DFT results

C10H12As2O4 (P-1) by rVV10 => conduction-band effective mass 1.94 m_e
Mg4Nb2O9 (P321), P321 order with 50% unlike pairs by PBEsol => total energy with respect to the P-3c1-ordered phase 139.0 meV/atom
monoclinic strontium iron niobate (C2/m), uniaxially strained by +2.4% along [010] by HISS (remark: not the ground state) => V/N 12.4 Å³ per atom
ScTi3Bi2P2 (P-3m1), P3m1 order with 2% unlike pairs by LDA (remark: doubtful: a label or description may not fit the structure that was computed) => density of states N(E) averaged over approximately E_F ± 0.4 eV 0.605 states/eV per atom